amorphous In-Ga-Zn oxide (In:Ga:Zn = 5:1:3), O atom (neighbours Zn at 1.97 Å (which has 4 O), Zn at 2.03 Å (4 O), In at 2.14 Å (5 O), In at 2.19 Å (5 O)), defect-free, quenched sample 3, 1 eV broadening, energy scale calibrated to ZnO's measured peak; r2SCAN with a full core hole (remark: such values missed their lab check; a learned potential made the glass); onset energy of the oxygen K-edge NEXAFS spectrum at the 0.25 Mb level 531.84 eV; center of mass of the O K-edge XAS spectrum between 528 and 548 eV 538.54 eV; O K-edge XANES peak energy (peak 1 of 3) 533.4 eV; O K-edge absorption peak energy (2nd of 3 peaks) 538.3 eV; oxygen K-edge NEXAFS peak position (3rd peak out of 3) 545.9 eV
a-InGaZnO (In:Ga:Zn = 2:1:1), O atom (neighbours Ga at 1.88 Å (which has 4 O), Ga at 2.02 Å (5 O), In at 2.15 Å (6 O), In at 2.40 Å (6 O); 2.6 Å from the defect) at an O vacancy (charge +2; the missing O was bonded to 2 Ga and 1 Zn; nearest metals Zn at 2.0 Å, Ga at 2.2 Å, Ga at 2.3 Å, Ga at 2.5 Å and Ga at 3.3 Å), broadened by 1 eV, energy scale aligned to the experimental peak of ZnO; LAK with a full core hole on r2SCAN geometries (remark: such values missed their lab check; a learned potential made the glass); onset energy of the oxygen K-edge NEXAFS spectrum at the 0.25 Mb level 531.78 eV; center of mass of the O K-edge XAS spectrum between 528 and 548 eV 538.87 eV; O K-edge XANES peak energy (peak 1 of 4) 533.6 eV; O K-edge absorption peak energy (2nd of 4 peaks) 537.5 eV; oxygen K-edge NEXAFS peak position (3rd peak out of 4) 540.7 eV; location of the 4th of 4 maxima in the O K-edge absorption cross-section 546.5 eV
a-InGaZnO (In:Ga:Zn = 10:1:1), O atom (of a hydroxyl; neighbours In at 2.08 Å (which has 5 O), In at 2.13 Å (6 O); H at 0.970 Å; 0.97 Å from the defect) at interstitial H (charge +1; as a hydroxyl; nearest metals In at 2.5 Å, In at 2.7 Å, Ga at 2.7 Å, In at 2.8 Å and In at 2.9 Å), broadened by 1 eV, energy scale aligned to the experimental peak of ZnO; LAK with a full core hole on r2SCAN geometries (remark: such values missed their lab check; a learned potential made the glass; includes a lasting rearrangement of the glass); onset energy of the oxygen K-edge NEXAFS spectrum at the 0.25 Mb level 533.60 eV; center of mass of the O K-edge XAS spectrum between 528 and 548 eV 539.65 eV; O K-edge XANES peak energy (peak 1 of 4) 536.2 eV; O K-edge absorption peak energy (2nd of 4 peaks) 538.1 eV; oxygen K-edge NEXAFS peak position (3rd peak out of 4) 539.5 eV; location of the 4th of 4 maxima in the O K-edge absorption cross-section 547.0 eV
InGaZnO$_4$ in the amorphous state, O atom (of those within 4 Å) whose 1s level changes most at an O vacancy (charge 0); r2SCAN with half a core hole (remark: such values missed their lab check; a learned potential made the glass; some sites may ionize in a larger cell; some sites include a lasting rearrangement of the glass); O K-edge XAS onset energy averaged over the 5 sites coordinated by 1 In, 1 Ga and 2 Zn (at a cross section of 0.25 Mb, broadened by 1 eV, aligned to the experimental ZnO peak) 531.90 eV; O K-edge XANES onset at 0.25 Mb (mean of the 4 sites with 1 In and 3 Zn nearest neighbours, broadened by 1 eV, energy scale aligned to the measured ZnO peak) 531.44 eV; intensity-weighted mean energy of O K-edge absorption in the 528–548 eV range, averaged over 64 sites, with spectra broadened by 1 eV and calibrated to the measured peak of ZnO 538.69 eV; minimum over 64 sites of the intensity-weighted mean energy of the O K-edge absorption in the 528–548 eV range, with 1 eV broadening and calibration to the measured ZnO peak 537.85 eV; highest of 64 site-resolved oxygen K-edge absorption centroids (taken from 528 to 548 eV, spectra broadened by 1 eV and calibrated to the experimental ZnO peak) 539.20 eV; 1σ of the O K-edge XANES centroid (N = 64 sites) 0.28 eV